Calculated properties

| compound | theory | remark | excess energy of Co on a substitutional site over the most favorable Co configuration there [eV] | excess energy of interstitial or interstitialcy Co over the most favorable Co state there [eV] |
|---|---|---|---|---|
| Co diffusion in bulk bcc Nb | PBEsol | the same calculation in r2SCAN missed its lab check | 0.00 | 2.20 |